Calculated properties

We ran r2SCAN+U on CeAlF6 (space group R-3) and found that its volume per atom is 14.7 A^3/atom.
We ran r2SCAN meta-GGA on BaReF6 (space group R-3) (remark: the magnetic order is undecided) and found that its highest magnetic moment on any atom is 1.48 μB, its μ_0M is 0.00 T and its ferromagnetic stabilization energy relative to the lowest competing magnetic order is 0.0 meV per magnetic atom.
When MgBe2O3 (space group Pbcn) is calculated with r2SCAN meta-GGA, the magnetic moment per atom is 0.00 μB/atom.
When NbMn6P4 (space group P-6m2) is calculated with DFT-LDA, the volume per atom is 11.2 A^3/atom.